Simulation summary

| crystal | space group | system | method | remark | result |
|---|---|---|---|---|---|
| TaNb2CN2(010) surface | Imm2 | slab thickness = 6.6 Å | DFT (PBE) | doubtful: it includes the strain energy of another functional's geometry | surface energy σ 1.52 J m-2 |
| WMoGeSi3(010) surface | Amm2 | slab thickness = 4.6 Å | DFT (r2SCAN) | - | electron work function 4.40 eV |